Computed values

We ran r²SCAN on Ag substituting for Al at the (101)[010] symmetric tilt grain boundary in θ-CuAl2 (1.08 solute atoms per nm²) (remark: not checked against measurements; a lower structure of the clean boundary exists) and found that its segregation energy from the same sort of site in bulk CuAl2 (negative if bound) (most stable site) is -0.26 eV.